| crystal | symmetry | system | theory | remark | A_iso(¹³⁹La) [MHz] | b(¹³⁹La) (A∥ = a_iso + 2b) [MHz] |
|---|---|---|---|---|---|---|
| hexagonal La2O3 | P-3m1 | Ge on La's site next to N on O's site, charge +3, spin 1/2, on the O site with 4 La at a mean 2.39 Å, about C1 symmetry, nucleus: La with 7 O at 2.32 to 2.85 Å and 1 N at 2.86 Å, 2.86 Å from the atom with the most spin | r2SCAN on HSE06 geometries | the isotropic part lacks core polarization | -13.8 | 3.17 |